DFT results

Calculations on Na3CeEr2S6 (space group C2/m) with r²SCAN yield a net moment without the 4f moments of Er of 0.00 μB per formula unit.
With r²SCAN+rVV10, we obtain for K2CeErSe4 (space group P2/m) a net moment without the 4f moments of Er of 1 μB per formula unit and a magnetisation without the 4f moments of Er of 0.049 T.
With r²SCAN+rVV10, we obtain for Rb3CeEr2S6 (space group C2/m) a net moment without the 4f moments of Er of 0.00 μB per formula unit.